| Compound | Space group | Theory | Remark | c-axis lattice parameter [Å] | Average distance from the Cd site to its 3 nearest neighbors [Å] |
|---|---|---|---|---|---|
| CdSnGe2O6 | R3 | r²SCAN+rVV10 | doubtful: two programs disagree under rVV10 | 18.17 | 2.146 |